First-principles data

Calculations on thermal ALD of Rh on Rh(111) using Rh(Me-amd)(CO)2 and Al(CH3)3 (doses: 10 Pa for 2 s then 100 Pa for 10 s, with 5 s purges, Me-amd: N,N'-dimethylacetamidinate) with a mean-field microkinetic model on optB88-vdW//rev-vdW-DF2 (worse than guessing on published processes) (remark: this model missed its lab check; the model has no sink for the precursor's carbon, so any that stays limits growth; no growth of Rh, with solid C favoured; that may be false, as this functional puts deposition too far uphill; not yet steady) yield a net Rh growth per cycle (100 °C) of 0.00 atoms/nm² and a net Rh growth per cycle (200 °C) of 0.011 atoms/nm².